First-principles data

Cd₄Fe₂Se₃Te₃ (Pm, monoclinic) was studied in DFT-PBE, where its mean distance from the Fe site to its 4 nearest neighbours equals 2.607 Å.